1. amorphous InGaZnO4, Ga atom (bonded to 4 O; 3.74 Å from the defect) at an O vacancy (charge 0; the missing O was bonded to 2 In, 1 Ga and 1 Zn; nearest metals Ga at 1.4 Å, In at 2.0 Å, Zn at 2.5 Å, In at 2.7 Å and Zn at 3.2 Å): LAK on r²SCAN geometries (remark: such values missed their lab check; a learned potential made the glass) ⁷¹Ga quadrupolar coupling constant C_Q 20.6 MHz